ωB97M-V//ωB97X-D3(BJ) gives gaseous As(NEt2)2(OH) (name: bis(diethylamino)(hydroxy)arsine) a N 2p character of the orbital vacated on vertical ionization of 64 %, a C 2p character of the orbital vacated on vertical ionization of 10 %, an As 4p character of the orbital vacated on vertical ionization of 10 %, a H 1s character of the orbital vacated on vertical ionization of 7 % and a root-mean-square (RMS) radius of the orbital from which the electron is removed in vertical ionization of 2.0 Å.
ωB97M-V//ωB97X-D3(BJ) predicts that gaseous V(NtBu)F3 (name: (tert-butylimido)trifluorovanadium) has a N 2p character of the orbital vacated on vertical ionization of 43 %, a V 3d character of the orbital vacated on vertical ionization of 21 %, a C 2p character of the orbital vacated on vertical ionization of 19 %, a F 2p character of the orbital vacated on vertical ionization of 11 % and a root-mean-square (RMS) radius of the orbital from which the electron is removed in vertical ionization of 1.8 Å.